{"compound": "La2Ni4GeSb3", "space_group": "P-4m2", "system": "As substituting for Sb (4-fold site), 1 in 12", "method": "hybrid DFT (HSE06)", "remark": "doubtful: it includes the strain energy of another functional's geometry", "substitution energy [eV]": -0.46}
{"compound": "AgC4NH3I", "space_group": "#2", "system": "Al-for-C substitution (site 3 of 4), 1 of 16 replaced", "method": "HSE06+D3(BJ)", "remark": "doubtful: it includes the strain energy of another functional's geometry", "substitution energy [eV]": 2.00}
{"compound": "AlCLaY2", "space_group": "#10", "system": "Ba-for-La substitution, 1 of 6 replaced", "method": "mBEEF", "remark": "doubtful: it includes the strain energy of another functional's geometry", "substitution energy [eV]": 1.85}
{"compound": "B4Co4La", "space_group": "#86", "system": "Lu-for-La substitution, 1 of 4 replaced", "method": "PET-MAD-S 1.6 (machine-learned potential)", "substitution energy [eV]": -0.58}
{"compound": "CsCu2P2Rb3", "space_group": "#6", "system": "K-for-Cs substitution, 1 of 4 replaced", "method": "hybrid DFT (HSE06)", "remark": "doubtful: it includes the strain energy of another functional's geometry", "substitution energy [eV]": -0.10}
{"compound": "Mg2S3SeZn2", "space_group": "#160", "system": "Al-for-Zn substitution (next to 4 S), 1 of 8 replaced", "method": "PET-OMat-S (machine-learned potential)", "substitution energy [eV]": 0.19}
{"compound": "HfNi4Si2", "space_group": "#136", "system": "Sn-for-Si substitution, 1 of 8 replaced", "method": "DFT-PBEsol", "substitution energy [eV]": 2.02}
{"compound": "Rh9Si2Sn3Y3", "space_group": "#189", "system": "Lu-for-Y substitution, 1 of 6 replaced", "method": "PET-OMat-S (machine-learned potential)", "substitution energy [eV]": -0.08}
{"compound": "Mg4STe3", "space_group": "#31", "system": "Sb-for-S substitution, 1 of 4 replaced", "method": "DFT (LDA)", "remark": "doubtful: it includes the strain energy of another functional's geometry", "substitution energy [eV]": 3.81}
{"compound": "CoGe2PdTi2", "space_group": "#38", "system": "Ir-for-Co substitution (next to 4 Ge, 2 Pd and 6 Ti), 1 of 6 replaced", "method": "DFT (r2SCAN)", "substitution energy [eV]": -0.63}
{"compound": "Pt3S8V", "space_group": "#164", "system": "Ta-for-Pt substitution (site 1 of 2), 1 of 9 replaced", "method": "rVV10", "substitution energy [eV]": -0.94}
{"compound": "Ge2SiSn", "space_group": "#26", "system": "Nb-for-Sn substitution (site 2 of 2), 1 of 8 replaced", "method": "DFT-PBEsol", "remark": "doubtful", "substitution energy [eV]": 2.19}
{"compound": "Ca2Ir3RuSi4", "space_group": "#115", "system": "Pd-for-Ru substitution, 1 of 4 replaced", "method": "hybrid DFT (HSE06)", "substitution energy [eV]": -0.21}
{"compound": "Ge12Si3Sn", "space_group": "#6", "system": "In-for-Ge substitution (site 12 of 12), 1 of 24 replaced", "method": "AM05", "remark": "doubtful: it includes the strain energy of another functional's geometry", "substitution energy [eV]": 0.80}
{"compound": "A15 Mo3Si", "space_group": "#223", "system": "Au-for-Si substitution, 1 of 8 replaced", "method": "BLYP", "remark": "doubtful: it includes the strain energy of another functional's geometry", "substitution energy [eV]": 1.37}
{"compound": "B2GaRh5Sc2", "space_group": "#127", "system": "C-for-B substitution, 1 of 8 replaced", "method": "DFT-PBEsol", "substitution energy [eV]": 1.95}
{"compound": "Ni3Ta2", "space_group": "#129", "system": "Hf-for-Ta substitution (10-fold site), 1 of 16 replaced", "method": "DFT (r2SCAN)", "substitution energy [eV]": -0.37}
{"compound": "Pt2Te3", "space_group": "R-3m", "system": "Sn substituting for Pt (next to 6 Te), 1 in 16", "method": "hybrid DFT (HSE06)", "remark": "doubtful: it includes the strain energy of another functional's geometry", "substitution energy [eV]": 1.52}
{"compound": "Se10Sn2TiZr2", "space_group": "#156", "system": "Sb-for-Sn substitution (site 1 of 2), 1 of 6 replaced", "method": "HSE06+D3(BJ)", "remark": "doubtful: it includes the strain energy of another functional's geometry", "substitution energy [eV]": 1.06}
{"compound": "AgSr2", "space_group": "#12", "system": "K-for-Sr substitution (3-fold site), 1 of 24 replaced", "method": "vdW-DF", "remark": "doubtful: it includes the strain energy of another functional's geometry", "substitution energy [eV]": 0.49}
{"compound": "BaCaRu2O8", "space_group": "P-1", "system": "Cl substituting for O (4-fold site), 1 in 24", "method": "r2SCAN+D3(BJ)", "remark": "doubtful: it includes the strain energy of another functional's geometry", "substitution energy [eV]": 0.67}
{"compound": "Pt2Ge", "space_group": "P31m", "system": "Cu substituting for Ge (site 1 of 2), 1 in 9", "method": "PET-OMat-S (machine-learned potential)", "substitution energy [eV]": 0.97}
{"compound": "zinc-blende ZnSe", "space_group": "F-43m", "system": "Ag substituting for Zn, 1 in 16", "method": "r2SCAN+D3(BJ)", "substitution energy [eV]": 2.23}
{"compound": "L12 Ir3Ta", "system": "Bi-for-Ta substitution, 1 of 8 replaced", "method": "DFT-PBEsol", "substitution energy [eV]": 4.23}